First-principles data

* CBr$_3$⁻ formation by electron attachment to gas-phase CClBr$_3$ with loss of a neutral chlorine atom: CCSD(T)//ωB97X-D3(BJ) (remark: not checked against measurements) thermochemical threshold energy at 0 K 0.51 eV
* the gas-phase dissociative electron attachment e⁻ + CCl2Br2 → CCl2Br⁻ + Br: B2GP-PLYP-D3(BJ)//ωB97X-D3(BJ) (remark: not checked against measurements) thermochemical threshold energy at 0 K 0.16 eV
* SeO$_2$⁻ formation by electron attachment to gas-phase SeO$_2$F with loss of a neutral fluorine atom: PBE0-D3(BJ)//ωB97X-D3(BJ) (remark: not checked against measurements) thermochemical threshold energy at 0 K -0.07 eV
* gas-phase dissociative electron attachment e⁻ + Hf(SMe)4 → Hf(SMe)3⁻ + SMe: ωB97M-V//ωB97X-D3(BJ) (remark: not checked against measurements; a ground state's spin is unsure) thermochemical threshold energy at 0 K 3.24 eV
* gas-phase ion-pair formation e⁻ + SiCl2(NMe3) → SiCl2⁻ + NMe3⁺ + e⁻: PBE0-D3(BJ)//ωB97X-D3(BJ) (remark: not checked against measurements) thermochemical threshold energy at 0 K 7.47 eV
* gas-phase reaction e + In(SH)$_2$ → SH⁺ + In(SH) + 2e: PBE0-D3(BJ)//ωB97X-D3(BJ) (remark: not checked against measurements) thermochemical threshold energy at 0 K 11.83 eV
* gas-phase electron-impact dissociative ionization CrO$_2$ + e⁻ → O⁺ + CrO + 2e⁻: CCSD(T)//ωB97X-D3(BJ) (remark: not checked against measurements; some of this molecule's thresholds have a large triples correction) thermochemical threshold energy at 0 K 19.08 eV
* gas-phase ion-pair formation e⁻ + TaF5(OMe2) → TaF5⁻ + Me2O⁺ + e⁻: B2GP-PLYP-D3(BJ)//ωB97X-D3(BJ) (remark: not checked against measurements) thermochemical threshold energy at 0 K 9.91 eV
* gas-phase dissociative ionization e⁻ + Hdmamp → (CH3)2NCH2C(CH3)2 + OH⁺ + 2 e⁻, parent molecule: 1-dimethylamino-2-methyl-2-propanol: B2GP-PLYP-D3(BJ)//ωB97X-D3(BJ) (remark: this method's mean absolute error is over its lab check's limit) thermochemical threshold energy at 0 K 16.86 eV
* gas-phase dissociative ionization e⁻ + AlMe(iBu) → Al(iBu) + CH3⁺ + 2 e⁻: ωB97M-V//ωB97X-D3(BJ) (remark: not checked against measurements) thermochemical threshold energy at 0 K 11.58 eV
* electron-induced heterolysis of gas-phase Rh(C$_2$H$_4$) into the Rh anion and the C$_2$H$_4$ cation: B2GP-PLYP-D3(BJ)//ωB97X-D3(BJ) (remark: not checked against measurements; an atom's spin-orbit lowering may be too small) thermochemical threshold energy at 0 K 11.18 eV
* reaction ZnCl$_2$(AsH$_3$)(g) + e⁻ → ZnCl$_2$⁺(g) + AsH$_3$(g) + 2e⁻: ωB97M-V//ωB97X-D3(BJ) (remark: not checked against measurements) thermochemical threshold energy at 0 K 12.01 eV